Calculated properties

Task: estimate the DFT-PBEsol result for randomly located hydrogen interstitial defects (H_i) in ScAl₃ (space group Pm-3m) (5.8 per 100 host lattice sites, initially placed at the site picked by a machine-learned interatomic potential) (remark: the interstitials may not be on their most stable site).
Answer: change in energy per interstitial if begun instead on the site that a DFT search chose -0.04 eV